[r²SCAN + SOC] zinc-blende mercury selenide, n-type carriers (remark: The undoped crystal's own electrons and holes change the coefficient by 10 μV/K or more up to 10¹⁸ per cm³ at 300 K, up to 10¹⁹ at 600 K and up to 10¹⁹ at 900 K, and the second set's often at heavier doping and lower temperature too. Those values hang on the overlap, and on giving electrons and holes the same relaxation time. r2SCAN can close a real gap. HSE06 gives these bands no gap): Seebeck coefficient at 300 K and a carrier concentration of 1e+18 cm⁻³ = -62 μV/K, Seebeck coefficient at 300 K and a carrier concentration of 1e+19 cm⁻³ = -77 μV/K, Seebeck coefficient at 300 K and a carrier concentration of 1e+20 cm⁻³ = -24 μV/K
[r²SCAN + SOC] HfGe2F8 [#12], holes: Seebeck coefficient at 300 K and a carrier concentration of 1e+18 cm⁻³ = 722 μV/K, Seebeck coefficient at 300 K and a carrier concentration of 1e+19 cm⁻³ = 524 μV/K, Seebeck coefficient at 300 K and a carrier concentration of 1e+20 cm⁻³ = 328 μV/K, Seebeck coefficient at 300 K and a carrier concentration of 1e+21 cm⁻³ = 149 μV/K